When Zr(NEtMe)4 adsorbed on α-quartz SiO2(0001) with 9.7 geminal silanols per nm² (coverage 0.70 per nm², reacted: ZrC12H33N4 (with H from the surface, on O), 1 C-H bond opened and 1 N-H bond formed) is calculated with r2SCAN+rVV10 (remark: this method missed its lab check; other products may be lower), the reactive adsorption energy from the gas (negative if exothermic) is -2.11 eV.
When a free-standing cubic (P$\bar{4}$3m) ZrO$_{2}$(111) slab with 5 cation layers (at +1.5% biaxial strain, bare, held to its symmetry) is calculated with r2SCAN+rVV10 (remark: not checked against measurements; keeps its phase only while its symmetry is held), the average bond length in cation layer 1 from the surface with the higher vacuum level is 2.185 Å, the average bond length in cation layer 2 from the surface with the higher vacuum level is 2.180 Å, the average bond length in cation layer 3 from the surface with the higher vacuum level is 2.185 Å, the average bond length in cation layer 4 from the surface with the higher vacuum level is 2.182 Å and the average bond length in cation layer 5 from the surface with the higher vacuum level is 2.180 Å.
When PtBa [P6$_{3}$/mmc, no. 194] (r2SCAN structure) is calculated with PBEsol, the ⟨v$_{F}$⟩ is 5.43 ×10⁵ m/s.
When a lone cobalt adatom on a pseudomorphic Rh monolayer film on Ru(0001) is calculated with r2SCAN+rVV10 (remark: the added element's arrangement is assumed), the closest Rh separation at the diffusion saddle point (lowest-barrier hop) is 2.37 Å, the adatom height at the transition state of the easiest hop, relative to the clean surface's outermost atom is 1.90 Å, the Bader charge at the transition state for the most favourable hop is 0.36 e and the Hirshfeld spin moment (absolute value) of the diffusing adatom at the top of the lowest hopping barrier is 2.34 μ_B.
We ran ωB97M-V//ωB97X-D3(BJ) on e + Ir(OAc) → Ir+ + OAc- + e (ion-pair production, gas phase) (remark: not checked against measurements; a ground state's spin is unsure) and found that its 0 K thermochemical limit for the reaction is 8.90 eV.
We ran PBEsol on NiSi (MnP-type), (101) twin boundary, P on Si site (one solute atom per 1.01 nm²) (remark: not checked against measurements; the fracture surfaces are metastable) and found that its Rice-Wang change in cleavage work per impurity atom (negative when embrittling), impurity at its minimum-energy site on either cleaved surface is -0.76 eV.
When tris(acetylacetonato)ruthenium adsorbed on amorphous WO$_{3}$ slab with a surface OH density of 4.1 per nm², modeling the native oxide on tungsten (1.46 nm² cell) is calculated with HSE06-D3(BJ)//r2SCAN+rVV10 (remark: not checked against measurements; one patch of a glass that a learned potential made), the adsorption energy for molecular (undissociated) adsorption, negative if favourable is -1.46 eV.
When an Ir-for-Al substitution in alpha-Al$_{2}$O$_{3}$ (net spin 1 μB at charge -3 and 0 μB at charge -4) is calculated with r2SCAN (remark: one charge is never the lowest (negative U); an unsure charge correction), the mass-weighted displacement ΔQ between charge states -3 and -4 is 8.47 amu^½ Å and the maximum ionic displacement between the -3 and -4 charge states is 0.97 Å.
When a Zn atom (bonded to 4 O at 1.88 to 2.34 Å) in InGaZnO$_{4}$ in a low-density amorphous state at 4.75 g/cm³ (defect-free, quenched sample 8) is calculated with HSE06 on r2SCAN geometries (remark: such values missed their lab check; a learned potential made the glass; the sign means little, as η is near 1), the ⁶⁷Zn quadrupolar coupling constant C_Q is -38.3 MHz.
We ran ωB97M-V//ωB97X-D3(BJ) on the gas-phase dissociative electron attachment e⁻ + AlCl(NMe2) → AlCl + NMe2⁻ (remark: not checked against measurements) and found that its 0 K thermochemical limit for the reaction is 1.22 eV.
When Os replacing Au at the coherent twin interface with (111) twin plane in Au [Fm$\bar{3}$m, no. 225] is calculated with r2SCAN, the magnetic moment of Os at the site nearest the fault plane is 0.86 μ_B and the local magnetic moment on Os in the bulk-like region away from the fault is 1.06 μ_B.
We ran r2SCAN on interstitial Ta in 3C-SiC [F-43m] (remark: this charge state isn't settled) and found that its shortest Ta–C separation, defect charge +1 is 1.91 Å.
When HI* → H* + I* on I-precovered Mo(110) (6.2 I atoms/nm²) (1.12 nm² cell) is calculated with harmonic transition-state theory on RPBE//rev-vdW-DF2 (remark: the reactant is unbound in this method, so this means little), the base-10 logarithm of the forward reaction rate constant in s⁻¹ at 200 °C is 12.2, the base-10 logarithm of the forward reaction rate constant in s⁻¹ at 300 °C is 12.4 and the base-10 logarithm of the forward reaction rate constant in s⁻¹ at 400 °C is 12.5.
When interstitial oxygen in amorphous indium gallium zinc oxide (In:Ga:Zn = 1:2:1) (at a site where it rests at charge 0 as a peroxide ion, with O bonded to In at 2.11 Å, Zn at 2.11 Å, and O bonded to Ga at 1.85 Å, In at 2.32 Å) is calculated with r2SCAN (remark: a learned potential made the glass; not checked against measurements, and a related check on crystals missed; a single hole may be bound too weakly; one site in one model), the effective correlation energy U is -0.35 eV.
We ran CCSD(T)//ωB97X-D3(BJ) on the gas-phase dissociative ionization e⁻ + Cd(OH) → Cd⁺ + OH + 2 e⁻ (remark: not checked against measurements) and found that its 0 K thermochemical limit for the reaction is 10.27 eV.
When an O atom (neighbours Ga at 1.89 Å (which has 5 O), Ga at 1.96 Å (4 O), Ga at 2.02 Å (4 O), In at 2.58 Å (5 O); H at 2.29 Å; 1.7 Å from the defect) at an O vacancy holding one H (charge 0; as H on metal; the missing O was bonded to 3 Ga; nearest metals Ga at 1.7 Å, Ga at 1.8 Å, Ga at 2.2 Å, Ga at 3.4 Å and Ga at 3.5 Å) in amorphous In-Ga-O with In:Ga = 1:5 is calculated with r2SCAN (remark: not checked against measurements; a learned potential made the glass; it may ionize in a larger cell; this form is never the stable one in HSE06), the ¹⁷O isotropic hyperfine coupling constant is -130 MHz, the smallest-magnitude principal value of the ¹⁷O hyperfine tensor is -113 MHz, the ¹⁷O hyperfine principal value (intermediate in magnitude) is -114 MHz and the ¹⁷O hyperfine tensor eigenvalue of greatest magnitude is -162 MHz.